DFT results

Compound	Symmetry	Case	Functional	Result
Sc2AgGa2	C2/m	-	rMS-RPBEl	average DOS within approximately ±0.2 eV of the Fermi level 0.556 states/eV per atom
MnCo2Ga8	Cmmm	(110) face, slab thickness = 19.2 Å	r²SCAN	average DOS within approximately ±0.2 eV of the Fermi level 0.437 states/eV per atom; spin polarization ratio near the Fermi energy -13.75 %; largest atomic spin magnetic moment 2.787 Bohr magnetons
Hf4CuZn	P4/mcc	(101) face, slab thickness = 5.9 Å	BEEF-vdW	average DOS within approximately ±0.2 eV of the Fermi level 1.323 states/eV per atom
Mg6MnGa2	-	(10-10)-cut slab, around 14 Å in thickness, indices relative to the ordered structure's axes, outermost Ga exchanged for Sn	BEEF-vdW	average DOS within approximately ±0.2 eV of the Fermi level 0.596 states/eV per atom; spin polarization ratio near the Fermi energy -30.46 %; largest atomic spin magnetic moment 3.177 Bohr magnetons
PtNiZn3	C2/c	-	WC	average DOS within approximately ±0.2 eV of the Fermi level 0.299 states/eV per atom
RhCu3	I4/mmm	(100) face, slab thickness = 7.3 Å	r²SCAN	average DOS within approximately ±0.2 eV of the Fermi level 0.752 states/eV per atom
V3W5	P4/mmm	(110) face, slab thickness = 10.9 Å	r²SCAN	average DOS within approximately ±0.2 eV of the Fermi level 0.683 states/eV per atom
Ca3YHf2As6	C2/m	(010) face, slab thickness = 17.8 Å	r²SCAN	average DOS within approximately ±0.2 eV of the Fermi level 0.344 states/eV per atom
LuCo2Ge2	I4/mmm	(100) face, slab thickness = 5.8 Å	GGA-PBEsol	average DOS within approximately ±0.2 eV of the Fermi level 0.846 states/eV per atom
Ti6Ta2Mo	P-3	(11-20) surface, 11.8 Å film	HSE	average DOS within approximately ±0.2 eV of the Fermi level 0.766 states/eV per atom
IrRhPd	P-3m1	(10-10) face, slab thickness = 7.0 Å	HSE03	average DOS within approximately ±0.2 eV of the Fermi level 0.979 states/eV per atom
Ti2WCu	P4/mmm	(110) face, slab thickness = 6.7 Å	HSE	average DOS within approximately ±0.2 eV of the Fermi level 0.690 states/eV per atom